Computed values

[DFT-PBEsol] MoW [#38], +1.5% strain along [010], no Poisson relaxation: average nearest-neighbor distance ⟨dNN⟩ = 2.731 angstrom, min. W–1NN distance = 2.729 angstrom, longest W–X distance (X = first-shell neighbor) = 2.739 angstrom
[DFT-PBE] silica [#182], under biaxial strain of +2.4% in the (0001) plane, other dimensions fixed: average nearest-neighbor distance ⟨dNN⟩ = 1.622 angstrom, min. O–1NN distance = 1.619 angstrom, longest O–X distance (X = first-shell neighbor) = 1.624 angstrom
[DFT-PBEsol] GeSn2Te3 [#164], applied [1-100]–[0001] shear of +3.6%: average nearest-neighbor distance ⟨dNN⟩ = 3.001 angstrom, min. Ge–1NN distance = 2.933 angstrom, longest Ge–X distance (X = first-shell neighbor) = 3.000 angstrom
[rev-vdW-DF2] IPW [#187], in the unit cell of WAsI: average nearest-neighbor distance ⟨dNN⟩ = 2.647 angstrom, mean P-site bond distance (CN = 3) = 2.455 angstrom
[DFT-PBE] zirconium nitride [#194], applied [11-20]–[0001] shear of +0.75%: average nearest-neighbor distance ⟨dNN⟩ = 2.286 angstrom, min. N–1NN distance = 2.286 angstrom, longest N–X distance (X = first-shell neighbor) = 2.301 angstrom
[DFT-PBE] Li2NbO6Ta [#146], under biaxial strain of +2.25% in the (0001) plane, other dimensions fixed: average nearest-neighbor distance ⟨dNN⟩ = 1.962 angstrom, min. O–1NN distance = 1.903 angstrom, longest O–X distance (X = first-shell neighbor) = 2.322 angstrom
[PBE+D3(BJ)] NbW3S5Se3 [Pm], +2.25% biaxial strain in the (001) plane, other dimensions held: average nearest-neighbor distance ⟨dNN⟩ = 2.463 angstrom, min. Nb–1NN distance = 2.454 angstrom, longest Nb–X distance (X = first-shell neighbor) = 2.574 angstrom
[PBE+D3(BJ)] Hf2ZrS6 [P-3m1], +4.5% shear strain between [11-20] and [1-100]: average nearest-neighbor distance ⟨dNN⟩ = 2.529 angstrom, min. S–1NN distance = 2.526 angstrom, longest S–X distance (X = first-shell neighbor) = 2.569 angstrom
[DFT-PBEsol] Al2C4Nb3Ti3 [#156], +2% strain along [11-20], no Poisson relaxation: average nearest-neighbor distance ⟨dNN⟩ = 2.254 angstrom, min. C–1NN distance = 2.067 angstrom, longest C–X distance (X = first-shell neighbor) = 2.218 angstrom
[DFT-PBEsol] HfO8TiZr2 [#111], -3% strain along [001], no Poisson relaxation: average nearest-neighbor distance ⟨dNN⟩ = 1.962 angstrom, min. Hf–1NN distance = 2.026 angstrom, longest Hf–X distance (X = first-shell neighbor) = 2.328 angstrom
[DFT-PBEsol] GaAl3N4 [P-43m], +3.6% shear strain between [001] and [110]: average nearest-neighbor distance ⟨dNN⟩ = 1.891 angstrom, min. N–1NN distance = 1.881 angstrom, longest N–X distance (X = first-shell neighbor) = 1.962 angstrom
[DFT-PBE] Hg2Pr [#191], applied [1-100]–[0001] shear of +2.4% (remark: not the ground state): average nearest-neighbor distance ⟨dNN⟩ = 3.104 angstrom, min. Pr–1NN distance = 3.376 angstrom, longest Pr–X distance (X = first-shell neighbor) = 3.450 angstrom
[DFT-PBEsol] Ba3Nb2O9Sn [#164], applied [11-20]–[1-100] shear of +1.5%: average nearest-neighbor distance ⟨dNN⟩ = 2.167 angstrom, min. O–1NN distance = 1.901 angstrom, longest O–X distance (X = first-shell neighbor) = 2.126 angstrom
[DFT (LDA)] NbNiSi [F-43m], -2.25% biaxial strain in the (111) plane, other dimensions held: average nearest-neighbor distance ⟨dNN⟩ = 2.365 angstrom, min. Si–1NN distance = 2.362 angstrom, longest Si–X distance (X = first-shell neighbor) = 2.414 angstrom
[rVV10] PbSeO3 [P21/m], +1.6% biaxial strain in the (001) plane, other dimensions held: average nearest-neighbor distance ⟨dNN⟩ = 1.905 angstrom, min. Se–1NN distance = 1.728 angstrom, longest Se–X distance (X = first-shell neighbor) = 1.757 angstrom
[DFT-r2SCAN] GeSi3W2 [#10], applied [001]–[010] shear of +2.25%: average nearest-neighbor distance ⟨dNN⟩ = 2.587 angstrom, min. Ge–1NN distance = 2.637 angstrom, longest Ge–X distance (X = first-shell neighbor) = 2.726 angstrom